formula, case, functional, remark, energy of segregation from the most favorable bulk Cu site (negative for exothermic segregation) [eV]
"high-Σ asymmetric grain boundary in fcc Cu (Σ75, 52.2°, planes (3 -4 0)/(2 -11 10)) with interstitial N", "site at rank 30 of 90 in descending stability according to a machine-learned interatomic potential, solute atoms per area 1.04 nm⁻²", r2SCAN, not checked against measurements, -0.53